First-principles data

With LAK on r2SCAN geometries, we obtain for an In atom (neighbours O at 2.10, 2.11, 2.13, 2.14 and 2.26 Å; nearest metal In at 3.15 Å; 4.48 Å from the defect) at an O vacancy (charge +1; the missing O was bonded to 2 In and 1 Ga; nearest metals In at 1.8 Å, In at 2.2 Å, Ga at 2.8 Å, In at 3.2 Å and In at 3.5 Å) in amorphous In-Ga-Zn oxide (In:Ga:Zn = 10:1:1) (remark: not checked against measurements; a learned potential made the glass; it may ionize in a larger cell; the isotropic part lacks core polarization; this form is never the stable one in HSE06) an isotropic ¹¹⁵In hyperfine coupling of 59.1 MHz, a principal ¹¹⁵In hyperfine value (smallest in size) of 56.7 MHz, a principal ¹¹⁵In hyperfine value (middle in size) of 56.8 MHz and a principal ¹¹⁵In hyperfine value (largest in size) of 63.8 MHz. With r2SCAN+rVV10, we obtain for a single platinum adatom on aluminum (111) subjected to 3% in-plane biaxial compression (remark: not checked against measurements) a hopping diffusion barrier in the easiest direction of 0.115 eV and a barrier for exchange with a surface atom of 0.458 eV. Calculations on a free-standing 1.17 nm thick (001) film of TaAs (I41md) (8 atomic layers, unlike faces with the top one Ta-terminated, with 8.4 H atoms/nm² adsorbed in an ordered layer on the top face, 300 K, current along the less conductive in-plane <100> axis, by projection on atomic spheres) with DFT (r2SCAN) yield a share of the ballistic conductance (layer 6 from the top, As) of 2.8 %, a share of the ballistic conductance (layer 7 from the top, Ta) of 11.9 % and a share of the ballistic conductance (layer 8 from the top, As) of 11.2 %. With PBE0-D3(BJ) on r2SCAN+rVV10 geometries, we obtain for one triplet O2 molecule in MgAl₂O₄ in non-crystalline form (remark: not checked against measurements; a learned potential made the glass; the search can miss sites where the gas takes an electron or reacts; for the intact gas, which may also react with the glass; in some cells the gas is partly an ion, which semilocal DFT favours, or some of the gas's spin passes to the glass, or one of the path's saddles is unconfirmed, so the barrier may be too low, or a lower path may be missing, or what the saddle joins is unconfirmed, or another electronic state may be lower, or the top is approximate, as no saddle converged, or the gas reacts beyond the saddle, or the barrier is only a lower bound for its path) a barrier to permeation (highest point of the easiest path through the glass, relative to the free gas, median over 5 cells) of 3.63 eV and a barrier to diffusion (highest point of the easiest path through the glass, relative to the lowest site, median over 5 cells) of 2.79 eV. Calculations on gaseous MnCp(CO)(CNMe) (name: carbonyl(cyclopentadienyl)(methyl isocyanide)manganese) with ωB97M-V//ωB97X-D3(BJ) (remark: a ground state's spin is unsure) yield a change in the cation's energy on relaxing from the neutral's geometry of -0.31 eV. Calculations on the reaction Ir(EtCp)(chd)* → Ir(EtCp)* + chd* on Ir(211) precovered with 7.7 NH per nm² (1.82 nm² cell, chd: 1,3-cyclohexadiene) with optB88-vdW//rev-vdW-DF2 (remark: the same calculation in rev-vdW-DF2 missed its lab check on clean surfaces' barriers; an adsorbate's ring lies on the surface, and has nearly left its metal; the barrier may be too high, as the path starts above the reactants' lowest state) yield an activation barrier from the adsorbed reactant of 1.06 eV. Calculations on an O atom (of a hydroxyl; neighbours Ga at 1.89 Å (which has 4 O), Zn at 2.02 Å (4 O), Zn at 2.20 Å (5 O); H at 1.007 Å; 1.01 Å from the defect) at interstitial H (charge +1; as a hydroxyl; nearest metals Ga at 2.4 Å, Zn at 2.5 Å, Zn at 2.5 Å, Ga at 2.6 Å and Ga at 2.8 Å) in amorphous Ga-Zn oxide (Ga:Zn = 5:1) with DFT (r2SCAN) (remark: not checked against measurements; a learned potential made the glass; without the cell's charged background, about 0.2 eV higher per unit of positive charge; with the core hole its sign may differ) yield an initial-state O 1s binding-energy shift (relative to its element's mean in the defect-free film) of 0.73 eV and an initial-state O 1s binding-energy shift (relative to the same atom without the defect) of 1.63 eV. Calculations on substitutional silver in diamond-cubic germanium (ground-state configuration in each charge state) with DD-r2SCAN (remark: the spin is unsure; one charge would lose its carrier to a band) yield a transition level above valence band (+1/0) of -0.03 eV, a pressure coefficient of the transition level's height above the valence band (+1/0) of 4 meV/GPa and a pressure coefficient of the transition level's depth below the conduction band (+1/0) of 44 meV/GPa. In experiments on Ge (Fd-3m), the defect level above the valence band is 0.035 eV (for Ag, donor, +/0, DLTS).